HfN [Fm-3m], Zn migration by the vacancy mechanism, on N's site, paired with a vacancy of N / r2SCAN (remark: not checked against measurements; activation energies built on it missed their lab check) / E_m (3D): 3.46 eV / E_saddle,max (solute hops) − E_min (solute–vacancy pair): 3.46 eV
cubic Ir [Fm-3m, cubic], vacancy-mediated tungsten diffusion, replacing iridium, with an iridium-site vacancy as its partner / PBEsol on r2SCAN geometries (remark: not checked against measurements) / E_m (3D): 3.13 eV / E_saddle,max (solute hops) − E_min (solute–vacancy pair): 3.13 eV / E_b(solute–vacancy), with E_b > 0 for attraction: -0.14 eV
Si, diffusion of interstitial tantalum, path: the lowest for long-range travel, charge 0 / r2SCAN (remark: a change of spin could lower the barrier) / migration barrier: 2.54 eV
the Si vacancy on Si-terminated MnP-type NiSi(011), ideal cut, lowest-energy termination / PBEsol (remark: the same calculation in r2SCAN missed its lab check on pure metals' adatoms; a lower path may exist) / migration barrier across [100]: 1.32 eV / effective diffusion barrier across [100], formation energy plus migration barrier, stoichiometric crystal at 300 °C: 1.97 eV
corundum (Al2O3), diffusion of interstitial lithium, path: the lowest for long-range travel within one plane, charge +1 / PBEsol (remark: not checked against measurements) / migration barrier: 2.46 eV
cubic Mo3Al intermetallic [Pm-3n, cubic], substitutional Al on the Mo sublattice paired with a single Mo vacancy / PBEsol (remark: the same calculation in r2SCAN missed its lab check on diffusion in compounds) / migration barrier: 3.33 eV / diffusion activation energy Q, E_f + E_m, stoichiometric composition at 300 °C: 7.21 eV / migration energy referenced to the lowest-energy metastable state on the migration path: 2.83 eV
TiN [Fm-3m], Al migration by the vacancy mechanism, on N's site, paired with a vacancy of N / optB86b-vdW on r2SCAN geometries (remark: not checked against measurements; activation energies built on it missed their lab check) / E_m (3D): 2.16 eV / E_saddle,max (solute hops) − E_min (solute–vacancy pair): 1.26 eV
Al, vacancy-assisted diffusion of substitutional tin on aluminum sites, path: the lowest for long-range travel / RPBE / migration barrier: 0.69 eV
hexagonal tantalum silicide TaSi2 [P6222, hexagonal], vacancy-mediated silver diffusion, replacing silicon, with a silicon-site vacancy as its partner / RPBE on r2SCAN geometries (remark: not checked against measurements; activation energies built on it missed their lab check) / energy barrier for migration parallel to [001]: 0.86 eV / upper bound on the 3D migration barrier: 1.04 eV / E_saddle,max (solute hops) − E_min (solute–vacancy pair): 0.62 eV
tetragonal niobium nitride Nb4N3 [I4/mmm, tetragonal], diffusion of interstitial cobalt / optB86b-vdW on r2SCAN geometries (remark: not checked against measurements) / E_m (3D): 3.83 eV / solution energy at the highest saddle point, relative to bulk Co: 6.01 eV
cubic Al2Ca intermetallic [Fd-3m, cubic], aluminum vacancy / r2SCAN (remark: this method missed its lab check on diffusion in compounds) / migration barrier: 0.87 eV / diffusion activation energy Q, E_f + E_m, stoichiometric composition at 300 °C: 2.21 eV
cubic LiAl intermetallic [Fd-3m, cubic], lithium self-interstitial / RPBE (remark: the same calculation in r2SCAN missed its lab check on diffusion in compounds) / migration barrier: 0.11 eV
tetragonal molybdenum nitride Mo2N [I41/amd, tetragonal], diffusion of interstitial silicon / PBEsol on r2SCAN geometries (remark: not checked against measurements; the host's order may not be its lowest; the perfect host can distort, which makes this less sure; a lower, rearranged form of the interstitial may be missing; a lower, disordered structure isn't counted) / E_m in the (001) plane: 1.72 eV / E_m (3D): 2.16 eV / solution energy at the highest saddle point, relative to bulk Si: 5.08 eV
hexagonal titanium aluminum nitride Ti2AlN [P63/mmc, hexagonal], diffusion of interstitial ruthenium / PBEsol on r2SCAN geometries (remark: not checked against measurements) / E_m in the (001) plane: 0.39 eV / upper bound on the 3D migration barrier: 7.20 eV / solution energy at the highest saddle point, relative to bulk Ru: 2.14 eV
zinc oxide ZnO, vacancy-assisted diffusion of substitutional nitrogen on oxygen sites, path: the lowest for long-range travel within one plane, charge +1 / r2SCAN (remark: not checked against measurements) / migration barrier: 1.52 eV
tetragonal Al4Ca intermetallic [I4/mmm, tetragonal], calcium vacancy / r2SCAN (remark: this method missed its lab check on diffusion in compounds; a lower path may exist) / in-plane migration energy E_m (⊥ c): 2.95 eV / activation enthalpy of diffusion perpendicular to c, ΔH_f + ΔH_m, at stoichiometry and 300 °C: 3.59 eV
tetragonal Al3Ta intermetallic [I4/mmm, tetragonal], tantalum self-interstitial, TiAl3 prototype, Pearson symbol tI8 / PBEsol (remark: the same calculation in r2SCAN missed its lab check on diffusion in compounds; its lowest form is Ta on Al's site plus Al interstitial) / in-plane migration energy E_m (⊥ c): 2.21 eV / activation enthalpy of diffusion perpendicular to c, ΔH_f + ΔH_m, at stoichiometry and 300 °C: 7.48 eV / migration energy in the basal plane, referenced to the lowest-energy metastable state on the migration path: 1.64 eV / saddle-point energy relative to the unreconstructed defect, in the basal plane: 0.68 eV / activation energy for migration along [001]: 2.26 eV / Q∥c (formation plus migration), stoichiometric crystal at 300 °C: 7.53 eV
hexagonal palladium silicide Pd2Si [P-62m, hexagonal], silicon vacancy / r2SCAN (remark: this method missed its lab check on diffusion in compounds; the crystal distorts easily, so it may depend on the cell) / activation energy for migration along [001]: 0.01 eV / Q∥c (formation plus migration), stoichiometric crystal at 300 °C: 1.47 eV
W, diffusion of interstitial fluorine, path: the lowest for long-range travel / RPBE / migration barrier: 0.33 eV
Rh, vacancy-assisted diffusion of substitutional ruthenium on rhodium sites, path: the lowest for long-range travel / r2SCAN / migration barrier: 2.08 eV
trigonal tantalum nitride Ta2N [P-31m, trigonal], diffusion of interstitial silver / RPBE on r2SCAN geometries (remark: not checked against measurements) / E_m in the (001) plane: 1.21 eV / E_m (3D): 2.74 eV / solution energy at the highest saddle point, relative to bulk Ag: 8.93 eV
bixbyite In2O3, vacancy-assisted diffusion of substitutional hafnium on indium sites, path: the lowest for long-range travel, charge -2 / r2SCAN (remark: not checked against measurements) / migration barrier: 2.97 eV / pressure derivative of the migration barrier, dE_m/dP: -2.1 Å³ / lowest slope of migration energy vs. tensile biaxial strain in the (001) plane among hop orientations: -129 meV/% / highest slope of migration energy vs. tensile biaxial strain in the (001) plane among hop orientations: 138 meV/% / minimum strain derivative of the migration barrier over orientations, uniaxial stress along [110] (tensile strain positive): -77 meV/% / maximum strain derivative of the migration barrier over orientations, uniaxial stress along [110] (tensile strain positive): 110 meV/%
diffusion of the interstitial O in bulk C11b WSi2 / RPBE (remark: not checked against measurements) / migration energy: 0.88 eV
cubic Cu [Fm-3m, cubic], copper vacancy hopping, diffusion of a constituent element / RPBE on r2SCAN geometries (remark: not checked against measurements) / E_m (3D): 0.67 eV